Calculated properties

Zr8CN7 (P4/mmm), neutral N vacancy (site 2 of 4), 32-atom cell, from the pure elements by rMS-RPBEl (remark: doubtful: it includes the strain energy of another functional's geometry) -> energy of formation 3.0 eV
ordered ZnSe0.125Te0.875 (P3m1, no. 156), neutral V_Zn center (site 3 of 8), 48-atom simulation cell, with respect to the elemental phases by DFT-LDA (remark: doubtful: it includes the strain energy of another functional's geometry) -> energy of formation 2.6 eV
CoTeI (Pmmn, no. 59), neutral I_Te center, 24-atom simulation cell, with respect to the elemental phases by r2SCAN+rVV10 -> energy of formation -0.1 eV
Y2Sc4O9 (Cm, no. 8), neutral Sc_Y center (site 2 of 2), 30-atom simulation cell, with respect to the elemental phases by DFT (r2SCAN) -> energy of formation 0.2 eV
La2AgCu3As4 (P-4m2), neutral O interstitial, 30-atom cell, from the pure elements by DFT (PBEsol) -> energy of formation -2.0 eV
Pt4Ag5 (I4/mmm, no. 139), neutral Pt_Ag center (next to 6 Ag and 6 Pt), 27-atom host supercell, Ag-rich regime by hybrid DFT (HSE06) (remark: doubtful: it includes the strain energy of another functional's geometry) -> energy of formation 0.1 eV
MgRuIrGe (F-43m, no. 216), neutral V_Ge center, 32-atom simulation cell, with respect to the elemental phases by DFT (r2SCAN) -> energy of formation 4.8 eV
ZrAsS (C2/m, no. 12), neutral V_Zr center, 30-atom simulation cell, with respect to the elemental phases by DFT (r2SCAN) -> energy of formation 6.5 eV
Sc2SnAs (R-3m, no. 166), neutral Sc_Sn center, 28-atom simulation cell, with respect to the elemental phases by optB88-vdW (remark: doubtful: it includes the strain energy of another functional's geometry) -> energy of formation 2.1 eV
HfPtAl (P31m, no. 157), neutral V_Pt center (next to 6 Al and 3 Hf), 27-atom simulation cell, with respect to the elemental phases by rev-vdW-DF2 (remark: doubtful: it includes the strain energy of another functional's geometry) -> energy of formation 3.5 eV
gamma-calcium sulfate (P6_422, no. 181), neutral S_i center, 54-atom simulation cell, with respect to the elemental phases by r2SCAN-L (remark: doubtful: it includes the strain energy of another functional's geometry) -> energy of formation 2.5 eV
CuInS2 (R3m), neutral Cu-on-In antisite, 28-atom cell, from the pure elements by r2SCAN+rVV10 -> energy of formation 0.3 eV
TaTe2H (R3m), neutral Te vacancy (site 1 of 2), 28-atom cell, from the pure elements by HSE06+D3(BJ) (remark: doubtful: it includes the strain energy of another functional's geometry) -> energy of formation 3.0 eV
RbTaSBr4 (C2, no. 5), neutral O_i center, 28-atom simulation cell, with respect to the elemental phases by r2SCAN+D3(BJ)-ATM (remark: doubtful: it includes the strain energy of another functional's geometry) -> energy of formation -1.1 eV
Ti2SiAs3 (P-4m2, no. 115), neutral O_i center, 24-atom simulation cell, with respect to the elemental phases by SevenNet-l3i5 (machine-learned potential) -> energy of formation -1.8 eV
Ti8Sn (I4/mmm, no. 139), neutral Sn_Ti center (next to 2 Sn and 10 Ti), 27-atom host supercell, Sn-rich regime by DFT (PBEsol) -> energy of formation -0.7 eV
HfMnIrRh (F-43m, no. 216), neutral Hf_Rh center, 32-atom simulation cell, with respect to the elemental phases by SevenNet-0 (machine-learned potential) -> energy of formation 1.0 eV
Ga7AlSb8 (Pmm2), neutral Ga vacancy (site 2 of 5), 32-atom cell, from the pure elements by DFT (r2SCAN) -> energy of formation 2.4 eV
GeBiSbTe4 (P2, no. 3), neutral Te_i center, 28-atom simulation cell, with respect to the elemental phases by hybrid DFT (HSE06) (remark: doubtful: it includes the strain energy of another functional's geometry) -> energy of formation 0.8 eV
trigonal BaSi2 (P-3m1), neutral C interstitial, 27-atom cell, Si-rich by TM (remark: doubtful: it includes the strain energy of another functional's geometry) -> energy of formation 2.0 eV
Cd2ZnS2Se (Cm, no. 8), neutral V_S center (next to 4 Cd), 24-atom simulation cell, with respect to the elemental phases by WC (remark: doubtful: it includes the strain energy of another functional's geometry) -> energy of formation 2.6 eV
SnGe2SiO8 (Cmmm, no. 65), neutral Li_i center, 24-atom simulation cell, with respect to the elemental phases by DFT (PBEsol) -> energy of formation 0.2 eV
CaPbTi2O6 (Amm2, no. 38), neutral O_i center, 40-atom simulation cell, with respect to the elemental phases by MACE-MPA-0+D3(BJ) (machine-learned potential) -> energy of formation 0.8 eV
Cd2Zn3S3Se2 (Cm, no. 8), neutral V_S center (next to 4 Zn), 30-atom simulation cell, with respect to the elemental phases by DFT (PBEsol) -> energy of formation 3.5 eV
Cu2CdGeS2Te2 (Fmm2), neutral S interstitial, 32-atom cell, from the pure elements by DFT (r2SCAN) -> energy of formation 1.2 eV
SrW4O12 (Im-3m, no. 229), neutral V_W center, 34-atom simulation cell, with respect to the elemental phases by hybrid DFT (HSE06) (remark: doubtful: it includes the strain energy of another functional's geometry) -> energy of formation 13.7 eV
SrPb2O2Cl2 (C2/m), neutral Pb vacancy, 28-atom cell, from the pure elements by rev-vdW-DF2 (remark: doubtful: it includes the strain energy of another functional's geometry) -> energy of formation 4.6 eV
CsPb2F5 (I4/mmm, no. 139), neutral O_i center, 32-atom simulation cell, with respect to the elemental phases by BLYP (remark: doubtful: it includes the strain energy of another functional's geometry) -> energy of formation 2.3 eV
GaAlAsSb (P-4m2, no. 115), neutral V_Al center (next to 4 As), 32-atom simulation cell, with respect to the elemental phases by DFT (PBEsol) -> energy of formation 3.2 eV
MnHfF6 (Fm-3m, no. 225), neutral V_F center, 32-atom simulation cell, with respect to the elemental phases by DFT (PBEsol) -> energy of formation 6.2 eV
Mg3Y3CuZnGa (P3, no. 143), neutral Y_i center, 27-atom simulation cell, with respect to the elemental phases by DFT (PBEsol) -> energy of formation 3.0 eV
YIrPtSi2 (P4/nmm, no. 129), neutral V_Si center (4-fold site), 40-atom simulation cell, with respect to the elemental phases by DFT (r2SCAN) -> energy of formation 1.3 eV